First-principles data

B3LYP-D4/C-PCM with no outer waters gives aqueous-phase [Fe(C4H5NO4)(H2O)3]+ (distorted octahedral, sextet, ligand bound by 1 amine N and 2 carboxyl O; ligand, in any protonation state: iminodiacetate) a bond length from Fe to the ligand's carboxyl O of 1.956 Å, a bond length from Fe to the ligand's amine N of 2.175 Å, a shortest bond length from Fe to water of 2.080 Å and a longest bond length from Fe to water of 2.094 Å.